{"compound": "bare Rh(111)", "system": "surface Rh atom (bonded to H and 9 Rh; level with the adsorbate-free surface's top heavy atom; one of 2 alike) beside reacted SiHCl3 (split into Cl2Si (on Rh), H (on Rh) and Cl (on Rh)), coverage 1.01 per nm²", "method": "r2SCAN+rVV10", "remark": "other products may be lower", "Rh-H bond distance [Å]": 1.86, "min. Rh-Rh bond distance [Å]": 2.66, "max. Rh-Rh bond distance [Å]": 2.70}